Simulation summary

| Formula | Case | Theory | Remark | CQ(⁶⁷Zn) [MHz] | Site spin magnetisation (Voronoi-cell integration) [electrons] |
|---|---|---|---|---|---|
| B4 ZnO | defect pair of an Ag dopant on a Zn site and a N dopant on an O site, charge 0, spin 1, about C1 symmetry, nucleus: Zn with 3 O at 1.95 Å and 1 N at 2.08 Å, 2.08 Å from the atom with the most spin | r2SCAN on HSE06 geometries | the ground state is unsure | 21.7 | 0.054 |